Calculated properties

[r2SCAN+rVV10] CdThBr₆ (space group R3̄, rhombohedral): enthalpy of formation = -1.56 eV atom⁻¹
[r²SCAN] Sr₂Ag₅Zn₄ (space group Fmmm, orthorhombic): hyperbolic bandwidth = 0.00 eV, mean imaginary dielectric constant ε₂ due to interband transitions at wavelengths of 800 to 2500 nm = 51